According to PBE0-D3(BJ)/SMD//B3LYP-D4 with no outer waters, the solution-phase equilibrium C$_{6}$H$_{4}$O$_{2}$²⁻ + [Ba(H$_{2}$O)$_{9}$]²⁺ ⇌ [Ba(C$_{6}$H$_{4}$O$_{2}$)(H$_{2}$O)$_{6}$]⁰ + 3 H$_{2}$O (solvent: water) (ligand, in any protonation state: catecholate) (remark: the same calculation in ωB97M-V/SMD missed its lab check; the method's mean absolute error on like measurements is 10.0 log units) has a binding constant expressed as log10 K at 25 °C of 12.9.